Computed values

We ran r2SCAN on trigonal CaCu₂S₂ (calcium copper sulfide) (space group P3̄m1, no. 164) and found that its electronic permittivity is 7.44. We ran linear response in PBEsol on tetragonal YCo₂B₂ (yttrium cobalt boride) (space group I4/mmm, no. 139) and found that its electron-phonon coupling λ is 0.21. We ran PBE on orthorhombic Yb-Ag compound YbAg₃ (space group Pmmn, no. 59) and found that its net magnetic moment is 0.00 μB per atom. When In4S3 (space group Pnnm) is calculated with r2SCAN, the hole mass in the heaviest direction is 1.76 mₑ, the holes' distance to the next band at their edge is 0.26 eV, the electrons' least distance to the next band, among the states near their edge is 0.20 eV, the holes' least distance to the next band, among the states near their edge is 0.19 eV, the distance from the electrons' edge to the other spin's is 0.00 eV and the distance from the holes' edge to the other spin's is 0.00 eV.